crystal & case & functional & remark & result \\
\hline
α-cristobalite SiO$_2$(101) with single silanols (one OH per surface Si) at 4.9 per nm² & reaction O-Hf(NEt2)3* + H2O → O-Hf(NEt2)2(OH)* + HNEt2 (co-reactant's ligand exchange; following O-H* + Hf(NEt2)4 → O-Hf(NEt2)3* + HNEt2; the grafted Hf is bonded to one O and one OH of the surface), 1.63 nm² slab cell & rev-vdW-DF2//r2SCAN+rVV10 & not checked against measurements & adsorption energy before reaction (negative if bound) -0.79 eV; reaction energy (from the separated reactants to the separated products) -0.14 eV; reaction energy (from the separated reactants to the separated products, at the best site found) -0.58 eV; reaction energy (from the separated reactants to the adsorbed products, before desorption) -0.77 eV; desorption energy of the gaseous product 0.63 eV \\
clean Si(001)-2×1, calculated in a cell of four dimers & reaction SiH3CH3(g) → SiH2CH3* + H* (dissociative adsorption) at the two atoms of one dimer (bare Si and bare Si), 1.18 nm² cell & r2SCAN+rVV10 & not checked against measurements & adsorption energy before reaction (negative if bound) -0.61 eV; reaction energy (from the separated reactants to the product) -2.35 eV \\